Calculated properties

ordered BAl₁.₅In₁.₅Sb₂As₂ (#5); PBEsol+D3(BJ) (remark: doubtful: it includes the strain energy of another functional's geometry); mixing energy relative to BAl₃Sb₂As₂ and BIn₃Sb₂As₂ in the Cmm2 structure 10.44 meV per atom
BAl₂InSb₂As₂ (#3); PET-OMat-S (machine-learned potential); mixing energy relative to BAl₃Sb₂As₂ and BIn₃Sb₂As₂ in the Cmm2 structure 12.73 meV per atom